Computed values

When Y_i in amorphous Ru46W28N26 (seeded in the largest open-volume sites and relaxed, site-averaged) is calculated with PBEsol on r2SCAN geometries (remark: the same calculation in r2SCAN missed its lab check; a learned potential made the glass; the glass settled further at some sites; single hops understate the barrier to diffusion), the minimum single-hop barrier is 1.65 eV.
We ran rev-vdW-DF2 with HSE06 band edges on a substitutional Ca impurity at the Nb site in ferroelectric LN (μ_i = μ_i(pure element) for every species) (remark: not checked against measurements) and found that its defect formation energy E^f for a mid-gap Fermi level is 3.91 eV and its defect charge state q (E_F at midgap) is -3 e.